{"formula": "RhNiZn2(110) surface", "sg": "Fm-3m, cubic", "case": "8.2 Å thin film", "xc": "HSE06", "density of states within about 0.2 eV of the Fermi level [states/eV per atom]": 0.170}
{"formula": "Ca3Mg3In2", "sg": "P-62m", "case": "(10-10) surface, 13.9 Å film", "xc": "r2SCAN", "density of states within about 0.2 eV of the Fermi level [states/eV per atom]": 0.729}